compound  space group  method  wavelength (dip in reflectance) [nm]  reflectance (dip in reflectance) [%]
Sc2RhPt  P4/mmm  r2SCAN  420  26
Y3RhPt2Ga2Sn  Amm2  r2SCAN  710  40